DFT-r2SCAN run on EuCu2Sn2 in #12, Mössbauer signal from 119Sn nuclei finished: Sn isomer shift relative to CaSnO3 or SnO2 = 1.90 mm/s, ΔEQ(Sn) = -1.69 mm/s, EFG Vzz (Sn) = 18.2 ×10²¹ V/m², EFG asymmetry (Sn) = 0.88
DFT-r2SCAN run on LiSnF5 in #15, Mössbauer signal from 119Sn nuclei finished: Sn isomer shift relative to CaSnO3 or SnO2 = -0.29 mm/s, ΔEQ(Sn) = -1.48 mm/s, EFG Vzz (Sn) = 17.9 ×10²¹ V/m², EFG asymmetry (Sn) = 0.05
r2SCAN+rVV10 run on USnSe3 in #11, Mössbauer signal from 119Sn nuclei finished: Sn isomer shift relative to CaSnO3 or SnO2 = 3.57 mm/s, ΔEQ(Sn) = 0.71 mm/s, EFG Vzz (Sn) = -8.55 ×10²¹ V/m², EFG asymmetry (Sn) = 0.11
r2SCAN+rVV10 run on Ga4SnTe7 in Pc, 119Sn Mössbauer spectrum finished: Sn isomer shift relative to CaSnO3 or SnO2 = 3.36 mm/s, ΔEQ(Sn) = 0.93 mm/s, EFG Vzz (Sn) = -10.6 ×10²¹ V/m², EFG asymmetry (Sn) = 0.59